First-principles data

1. Mo (space group Im-3m), kink in the step along [1-11] on the (110) surface, unreconstructed, from the vicinal (15 10 -3) surface with kinks 9.9 Å apart and terraces 8.7 Å wide, mean over the Mo atoms with 8 neighbours within 3.25 Å: GGA-PBEsol outward relaxation perpendicular to the vicinal surface relative to the bulk-terminated position -0.20 Å, average bond length change relative to bulk -3.0 %, mean energy of the filled d states (E<sub>F</sub> set to zero) -2.23 eV
2. gas-phase dissociative electron attachment e⁻ + Al(C5Me5)Me → AlMe + C5Me5⁻: PBE0-D3(BJ)//ωB97X-D3(BJ) (remark: not checked against measurements) thermochemical threshold at 0 K 0.78 eV